First-principles data

1. tetragonal Fe2Ni5Pt in P4/mmm, +0.5% uniaxial strain along [001]: EAM (force field) E_strain 0.068 meV per atom, σ_uniaxial (tensile > 0) 0.398 GPa
2. trigonal CdHgSSe in P3m1, +2% biaxial strain in the (0001) plane, other dimensions held: Stillinger-Weber (force field) E_strain 8.623 meV per atom, average in-plane stress (tensile positive) 2.521 GPa
3. monoclinic ordered Ge0.5Si2.5N4 in Pm, -2.4% biaxial strain in the (100) plane: GFN1-xTB (tight binding) E_strain 14.20 meV per atom, average in-plane stress (tensile positive) -8.348 GPa
4. FeNiB2 in Pmn21, +4.5% shear strain between [001] and [010]: PBE E_strain 6.435 meV per atom, tangential stress 5.762 GPa
5. zinc-blende indium phosphide in F-43m, -4.5% biaxial strain in the (001) plane: GFN1-xTB (tight binding) E_strain 28.02 meV per atom, average in-plane stress (tensile positive) -3.848 GPa
6. Pt2Si3 in P63/mmc, +2.4% biaxial strain in the (0001) plane, other dimensions held: PET-MAD-S 1.6 (machine-learned potential) E_strain 17.96 meV per atom, average in-plane stress (tensile positive) 7.119 GPa
7. half-Heusler BiLuNi, -1.5% biaxial strain in the (001) plane, other dimensions held: MACE-MPA-0+D3(BJ) (machine-learned potential) E_strain 7.527 meV per atom, average in-plane stress (tensile positive) -3.983 GPa
8. rhombohedral Al2GaO6Sc in R3, +4.5% biaxial strain in the (0001) plane: PBEsol E_strain 50.67 meV per atom, average in-plane stress (tensile positive) 17.74 GPa